compound & symmetry & method & remark & formation energy [eV per atom] \\
\hline
TaNS & R$\bar{3}$m & vdW-DF-cx & doubtful: it includes the strain energy of another functional's geometry & -1.45 \\